Simulation summary

DFT-r2SCAN predicts that Al₈Mn₄Sm (I4/mmm, No. 139) has a volumetric mass density of 4.77 g/cm3, an energy above the convex hull of competing phases of 0 meV/atom and a DOS(E_F) of 0.31 per eV per atom.
HSE06 with spin-orbit coupling where it matters, at 300 K predicts that K2CuVS4 (Fddd) has a valence-band DOS effective mass m_d* from HSE06 of 4.36 m₀ and a conduction-band DOS effective mass from HSE06 of 4.58 m₀.
DFT-r2SCAN gives Mn3CoSi (P213) a V/N of 12.4 Å3/atom.
DFT-r2SCAN gives AgZnGaS3 (Cm) a lattice thermal conductivity κ_a at 300 K from r2SCAN BTE calculations of 2.72 W m-1 K-1, a r2SCAN lattice thermal conductivity κ_L in the b direction at 300 K from the phonon Boltzmann equation of 3.73 W m-1 K-1, a lattice contribution to the c-axis thermal conductivity at 300 K from Boltzmann transport theory at the r2SCAN level of 2.77 W m-1 K-1, a cutoff MFP giving half of the total lattice thermal conductivity at 300 K by the BTE with the r2SCAN meta-GGA of 94.4 nm, a directionally averaged lattice thermal conductivity κ_l at 300 K for a monoisotopic composition (Peierls–Boltzmann equation, r2SCAN) of 3.18 W m-1 K-1 and a four-phonon (4ph) share of scattering among the phonons responsible for heat transport at 300 K from the Peierls–Boltzmann equation in r2SCAN of 27.0 %.
a switching path (energies and Berry phases in r2SCAN) gives Ba4Bi2O (I4mm) an intrinsic coercive field of 3.7 MV/cm.
phonons at Γ and the response to a field (r2SCAN+rVV10) predicts that RbCu2TaTe4 (Ama2) has an AMSET input static dielectric constant ε_0 of 9.6 and an effective polar optical phonon energy ħω_po of 8 meV.
DFT-r2SCAN predicts that Fe6RhGe (P4/mmm) has a redness minus yellowness (a* − b*) of -3.1.
AMSET without the carriers' screening of phonons (r2SCAN's bands fitted to HSE06's, with spin-orbit coupling) predicts that ordered Cd₀.₅Zn₀.₅Te (I4̄2d, No. 122) has a Fröhlich scattering fraction for holes in the impurity-free crystal at 900 K of 92 %, a p-type power factor anisotropy at 900 K (AMSET, best-axis peak over worst-axis value at the same doping) of 1.0, a maximum p-type power factor along the best axis at 900 K from AMSET of 16.4 μW/(cm K²), a p-type conductivity at p = 10¹⁹ cm⁻³ and 900 K (AMSET) of 28 S/cm and an AMSET-calculated mobility at 900 K for a hole concentration of 10¹⁹ cm⁻³ of 18 cm²/Vs.